Simulation summary

Within r2SCAN+SOC, ZrSc₂Cs₂Se₆ [C2/m] is found to have a magnitude of the valence-band spin splitting of 0.00 meV, a spin-splitting coefficient αVB of 0.00 eV Å, a conduction band spin-splitting energy of 0.00 meV and a conduction band spin splitting parameter αc of 0.00 eV Å.